MgSn2O3 (P4/nmm) was studied in rev-vdW-DF2, where its formation energy from the elements equals -1.79 eV per atom.